DFT results

When triclinic VNb$_{9}$O$_{25}$ (P$\bar{1}$) is calculated with r2SCAN+rVV10, the formation energy is -2.9 eV per atom. When NbFeB2 (Amm2) is calculated with DFT-PBEsol, the formation energy is -0.5 eV per atom. We ran DFT-r2SCAN on TaMoCrC (P63mc) and found that its formation energy is 0.0 eV per atom. When TbInS3 (Cmcm) (no spin) is calculated with r2SCAN+rVV10, the formation energy is -1.6 eV per atom. We ran DFT-r2SCAN on triclinic IrSiO$_{4}$ (P1) and found that its formation energy is -1.9 eV per atom. When tetragonal Fe$_{2}$Zn$_{3}$SiS$_{8}$ (P$\bar{4}$) is calculated with DFT-r2SCAN, the formation energy is -0.7 eV per atom. We ran r2SCAN+U on orthorhombic V$_{2}$TiO$_{4}$ (Ama2) and found that its formation energy is -2.6 eV per atom. When LaYMgO4 (P4/nmm) is calculated with DFT-r2SCAN, the formation energy is -3.4 eV per atom. We ran DFT-r2SCAN on CuMgO2 (C2) and found that its formation energy is -1.8 eV per atom. When orthorhombic MgCa$_{2}$O$_{3}$ (Immm) is calculated with DFT-r2SCAN, the formation energy is -2.9 eV per atom. We ran r2SCAN+rVV10 on triclinic Cu$_{3}$O$_{4}$ (P$\bar{1}$) and found that its formation energy is -0.6 eV per atom. We ran r2SCAN+rVV10 on triclinic MnAg$_{4}$O$_{3}$S (P1) and found that its formation energy is -0.9 eV per atom.